compound & symmetry & system & theory & remark & result \\
\hline
wurtzite AlN & P63mc & Sc on Al's site next to Y on Al's site, charge 0, atom: N with 2 Al at 1.84 Å, 1 Sc at 2.04 Å and 1 Y at 2.16 Å, 2.0 Å from the defect & r²SCAN ΔSCF & such values missed their lab check & N 1s core-level binding energy shift from the defect-free crystal -0.75 eV; initial-state N 1s binding-energy shift with respect to the pristine crystal -0.46 eV; core-hole screening component of the nitrogen 1s XPS chemical shift vs. the defect-free crystal -0.29 eV \\
amorphous Si3N4 with 4.3 NH2 and 4.3 NH per nm² & - & etch step (*N)3Si(NH2) + HF(g) → (*N)3SiF + NH3(g) (HF replacing NH2, with a neighbouring group of the surface as the proton's relay), at the Si that starts bonded to N at 1.72, N at 1.75, N at 1.77 and N at 1.77 Å, whose 1.72 Å bond breaks, 1.16 nm² cell & r²SCAN+rVV10 & this method missed its lab check on barriers; its edge-sharing tetrahedra may be unusually reactive; one patch of a glass that a learned potential made; one site of one small amorphous model; the surface is metastable, as it has a lower form & intrinsic activation barrier (referenced to the adsorbed reactants) 1.27 eV; transition state energy ETS referenced to the free reactants 0.26 eV; reverse activation energy relative to the adsorbed products 1.56 eV; overall energy barrier (largest increase from any state to a subsequent one, including desorption) 1.27 eV \\